Simulation summary

Compound & System & Functional & Remark & Energy relative to AbA BaB stacking [meV per unit cell] & Interlayer spacing between the facing atomic planes [Å] \\
\hline
bilayer of H-WSeTe (Se-W-Te from the bottom) in AbA AcA stacking & stacking notation starts at the bottom, capitals mark anions & optB86b-vdW & not checked against measurements; sensitive to the choice of valence shells & 85.36 & 3.922 \\